[GGA-PBEsol] tetragonal ZnSiN2 (zinc silicon nitride) in I-42d, tetragonal, pressurized to 2.5 GPa: volume = 10.1 Å³ per atom
[HSE06 hybrid DFT] rhombohedral CdZn4S3Te2 in R3m, rhombohedral: volume = 24.6 Å³ per atom
[PET-OMAD-S (machine-learned potential)] monoclinic zirconium aluminum gallium carbide (Zr6Al2GaC3) in C2/m, monoclinic, under biaxial strain of -2% in the (001) plane: volume = 16.3 Å³ per atom
[r2SCAN+SOC] cubic ScPtPdIn intermetallic in F-43m, cubic, under biaxial strain of -1.2% in the (111) plane: volume = 17.2 Å³ per atom
[PET-OMat-S (machine-learned potential)] orthorhombic barium bismuth sulfide (BaBi2S4) in Cmcm, orthorhombic: volume = 28.1 Å³ per atom
[GFN1-xTB (tight binding)] rhombohedral In2Al5As4P3 in R3m, rhombohedral, under biaxial strain of +1% in the (0001) plane: volume = 23.0 Å³ per atom
[DFT-LDA] rhombohedral Ga2Al2PSb3 in R3m, rhombohedral: volume = 26.0 Å³ per atom
[r2SCAN meta-GGA] SrRu2GeAs in I4mm: volume = 19.2 Å³ per atom